Hf(OMe)4 adsorbed on amorphous SiO2 with 4.1 F per nm², molecular adsorbate, areal density 0.69 nm⁻² by ωB97M-V//r2SCAN+rVV10 (remark: not checked against measurements; one small patch, and a learned potential made the glass; counts from the monomer, though the vapour can be largely dimers; the surface is metastable, as it has a lower form; at best metastable, as a reacted form is lower in r2SCAN+rVV10) -> E_ad (negative values indicate attraction to the surface) -1.31 eV